PBEsol on r²SCAN+rVV10 geometries gives a free-standing (101) film of 6 cation layers cut from tetragonal (P42/nmc) ZrO2 (indexed on a 3.6 × 3.6 × 5.2 Å cell, bare, doped with 1 Nb for Zr and 1 N for O per 45 Å² cell, dopants in the outermost cation layer) (remark: the same calculation in r2SCAN+rVV10 missed its lab check) a segregation energy from the film's middle (negative if favorable) of -0.277 eV per Nb.